hafnium nitride iodide, sheet, +2% biaxial strain in its plane by DFT (PBEsol) → energy relative to the unstrained cell 10.93 meV/atom, mean in-plane stress, positive in tension 4.479 N/m
AgO4I (#121), +0.8% biaxial strain in the (001) plane by PBE+D3(BJ) → energy relative to the unstrained cell 0.375 meV/atom, mean in-plane stress, positive in tension 0.507 GPa
Sn3Zn2HgP6 (#115), -1% biaxial strain in the (110) plane by PET-MAD-S 1.6 (machine-learned potential) → energy relative to the unstrained cell 1.509 meV/atom, mean in-plane stress, positive in tension -0.994 GPa
ZnMg2O3 (#164), -2.4% biaxial strain in the (0001) plane by rigid-ion Morse (force field) → energy relative to the unstrained cell 12.95 meV/atom, mean in-plane stress, positive in tension -9.609 GPa
TiZrHfSiO8 (#3), +2% biaxial strain in the (100) plane, other dimensions held by MACE-MPA-0+D3(BJ) (machine-learned potential) → energy relative to the unstrained cell 12.14 meV/atom, mean in-plane stress, positive in tension 7.742 GPa
α-sodium metavanadate, +0.5% biaxial strain in the (100) plane by SevenNet-0 (machine-learned potential) → energy relative to the unstrained cell 0.134 meV/atom, mean in-plane stress, positive in tension 0.279 GPa
Ge3Si3N8 (#174), +2% biaxial strain in the (0001) plane by PBE+D3 → energy relative to the unstrained cell 12.68 meV/atom, mean in-plane stress, positive in tension 8.598 GPa
Ge3Si5 (#6), -0.8% uniaxial strain along [100] by GFN1-xTB (tight binding) → energy relative to the unstrained cell 0.524 meV/atom, uniaxial stress, positive in tension -0.915 GPa
MoPt2 (Immm), +2.4% biaxial strain in the (001) plane, other dimensions held by PET-OMAD-S (machine-learned potential) → energy relative to the unstrained cell 32.99 meV/atom, mean in-plane stress, positive in tension 14.02 GPa
Ni3Co3Fe2 (#47), +1.2% uniaxial strain along [100] by MEAM (force field) → energy relative to the unstrained cell 0.928 meV/atom, uniaxial stress, positive in tension 2.218 GPa
Na2H2OTe (#6), -3% uniaxial strain along [010] by DFT (PBEsol) → energy relative to the unstrained cell 2.121 meV/atom, uniaxial stress, positive in tension -1.237 GPa
ScGaO3 (#148), -0.75% uniaxial strain along [11-20] by PET-OMat-S (machine-learned potential) → energy relative to the unstrained cell 0.403 meV/atom, uniaxial stress, positive in tension -1.546 GPa
Cr5Te8 (#12), +1% biaxial strain in the (001) plane by MACE-MPA-0 (machine-learned potential) (remark: doubtful: it relaxed to a cell whose proportions differ from the given one's by over 8%) → energy relative to the unstrained cell 1.219 meV/atom, mean in-plane stress, positive in tension 0.744 GPa
CrTaN2 (#123), +3% biaxial strain in the (001) plane by SevenNet-l3i5 (machine-learned potential) → energy relative to the unstrained cell 23.57 meV/atom, mean in-plane stress, positive in tension 11.96 GPa
GeSiO4 (#65), +2.4% uniaxial strain along [001], other dimensions held by rigid-ion Morse (force field) → energy relative to the unstrained cell 8.578 meV/atom, uniaxial stress, positive in tension 12.46 GPa
rock-salt CaS (Fm-3m), +2% uniaxial strain along [001] by WC (remark: doubtful: it includes the strain energy of another functional's geometry) → energy relative to the unstrained cell 6.001 meV/atom